First-principles data

When the reaction F* + HfCl4 → Cl* + HfFCl3 on amorphous HfO2 with 6.7 F per nm² (1.19 nm² cell) is calculated with HSE06-D3(BJ)//r2SCAN+rVV10 (remark: r2SCAN+rVV10 missed its lab check on barriers; one patch of a glass that a learned potential made; the saddle may be that of another motion; the slab has a lower form), the apparent activation energy relative to the separated reactants is -1.30 eV. When the reaction Hf(NMe2)4 → C8H23HfN4* + H* (by C-H scission; Hf(NMe2)4 = tetrakis(dimethylamido)hafnium) at a full inhibitor layer of acetone (bound by acetone → C3H5O* + ½ H2; 4.7 per nm²) on W(110) (clean surface) (1.48 nm² supercell) is calculated with rev-vdW-DF2//r2SCAN+rVV10 (remark: not checked against measurements; an unconfirmed saddle), the apparent activation energy relative to the separated reactants is 1.28 eV, the Ea from the adsorbed state is 1.94 eV and the inhibitor-induced shift in transition-state energy (inhibited minus uninhibited surface, each at its best site) is 4.32 eV. When the reaction Ru(chd)(CO)3 → C9H7O3Ru* + H* (by C-H scission, on the surface's metal atoms; Ru(chd)(CO)3 = tricarbonyl(1,3-cyclohexadiene)ruthenium) at a full inhibitor layer of ethanol (bound by EtOH → C2H5O* + ½ H2; 6.7 per nm²) on clean TiN(100) (1.78 nm² supercell) is calculated with r2SCAN+rVV10 (remark: not checked against measurements; from a constrained structure, not a true saddle), the apparent activation energy relative to the separated reactants is 2.95 eV and the inhibitor-induced shift in transition-state energy (inhibited minus uninhibited surface, each at its best site) is 3.29 eV. We ran optB88-vdW//r2SCAN+rVV10 on the reaction [C6H6N]* + TiI4 → I* + [C6H6N]TiI3 at a full inhibitor layer of aniline (bound by aniline → C6H6N* + ½ H2; 5.4 per nm²), less one molecule per cell, on bare Cu(111) (1.48 nm² cell) (remark: not checked against measurements; a lower path may exist; from a constrained structure, not a true saddle) and found that its apparent activation energy relative to the separated reactants is 1.91 eV and its Ea from the adsorbed state is 2.56 eV.